Simulation summary

* PtSe2 [Pa-3]: DFT (LDA) (remark: doubtful: it includes the strain energy of another functional's geometry) ΔE_f -0.25 eV atom⁻¹
* In₂Ca₂S₅, two-dimensional crystal, bilayer, parallel stacking, S over In: HSE06+D3 lattice parameter along the a axis 4.010 Å, average nearest-neighbor distance ⟨d_NN⟩ 2.544 Å, thickness between the outermost atoms 29.44 Å, center-to-center interlayer distance 16.30 Å
* A15 PtCr₃: OFR2 (remark: doubtful: it includes the strain energy of another functional's geometry) ΔE_f 0.04 eV atom⁻¹
* Mg₂ZnTi [P4/mmm]: DFT (LDA) (remark: doubtful: it includes the strain energy of another functional's geometry) ΔE_f 0.03 eV atom⁻¹
* In2AlGaSe6 [R3m], 1 + 1 superlattice: DFT (r2SCAN) calculated band-gap energy 0.99 eV
* ordered CaMgTa₀.₅Nb₀.₅N₃ [P1], periodic 2/2 multilayer: hybrid DFT (HSE06) ΔE_f -1.17 eV atom⁻¹
* In₂BPBi₂ [I4̄m2]: DFT (r2SCAN) density of states N(E) averaged over approximately E_F ± 0.4 eV 0.211 states/eV per atom
* Y3Ru2Cd [P4/mmm]: PET-OMAD-S (machine-learned potential) ΔE_f -0.35 eV atom⁻¹